1. Mn3RuTi2 [P63/mmc]: r2SCAN largest local spin moment inside an integration sphere 2.62 Bohr magnetons, total energy of the lowest non-AM ordering minus that of the lowest AM ordering -46 meV per magnetic atom
2. Ba2ZnAsN [P21/m]: r2SCAN+rVV10 shifted to the HSE06 gap theoretical onset energy in excess of the band gap Eg 0.35 eV, direct absorption edge (α = 10 μm⁻¹) 2.11 eV, 589 nm absorption coefficient due to k-conserving transitions 9.2 per μm, maximum theoretical PV efficiency for a 0.5-micrometer-thick absorber (direct absorption only) 22.8 %
3. C8H9N3S [P21]: r2SCAN+rVV10 S 3p orbital occupancy per atom 3.9, centroid of the occupied S 3p PDOS (E_VBM = 0) -3.73 eV
4. Ir2NbTa [P4/mmm]: r2SCAN formation energy per atom -0.62 eV atom⁻¹